We ran r2SCAN+rVV10 on O-deficient orthorhombic Pca2_1 Hf₀.₅Zr₀.₅O₂ with uncompensated vacancies on 1.56% of the O sites (clamped to the polar phase's (001) plane at 0% biaxial strain, in its own lowest orientation, one quasi-random Hf16Zr16O63 cell) and found that its average Bader charge per Hf atom is 2.73 e, its average Bader charge per Zr atom is 2.62 e and its average Bader charge per O atom is -1.36 e.